We ran PET-MAD-S 1.6 (machine-learned potential) on Sn3As4 (space group P63/m, hexagonal) and found that its bulk modulus is 35 GPa.
When Ti2CoCu (space group P4/mmm, tetragonal) is calculated with PET-OMat-S (machine-learned potential), the bulk modulus is 141 GPa.